Calculated properties

When S_Al substitutional defect at the coincidence-site interface of Al3Sc(111) and TiN(111), the latter N-terminated (most stable site, one solute atom per 0.87 nm², matched at 1:4 surface cells, rotated by 0°, TiN strained by -3.4% and -3.4%) is calculated with DFT (r2SCAN) (remark: an idealized interface, with no sites tried inside the TiN), the closest S-Al separation at the solute atom is 2.37 Å, the closest S-Sc separation at the solute atom is 2.45 Å, the closest S-N separation at the solute atom is 2.77 Å, the Bader charge on the S solute atom is -1.66 e, the on-site moment of the S solute by Hirshfeld population analysis is 0.00 μ_B and the V_Vor(S solute) is 15.0 Å3.

We ran DFT (r2SCAN) on theta-phase CuAl2, (101)[010] symmetric tilt GB, S on Cu site (most stable site, one solute atom per 0.92 nm²) (remark: a lower structure of the clean boundary exists) and found that its closest S-Al separation at the solute atom is 2.28 Å, its closest S-Cu separation at the solute atom is 2.88 Å and its V_Vor(S solute) is 16.1 Å3.